Computed values

* Ca2Pd2Bi [C2/c], (010) surface, 8.5 Å film: MACE-MPA-0 (machine-learned potential) specific surface energy 0.6 J/m^2
* Ce4B3C5 [No. 25]: SevenNet-0 (machine-learned potential) cell volume per atom 13 Å3/atom